HSE06 gives NaAcS₂ in I4₁/amd a calculated direct gap E_g^dir of 3.72 eV.
HSE06 predicts that Ge₂Te₃ in C2 has a calculated direct gap E_g^dir of 1.49 eV.
r²SCAN predicts that Ta3SiN2 in P63/mmc has a modulus of rigidity (G) of 63 GPa and a Young's modulus of 176 GPa.
r²SCAN gives AcIr₃Ga₂ in P6/mmm a modulus of rigidity (G) of 88 GPa and a Young's modulus of 227 GPa.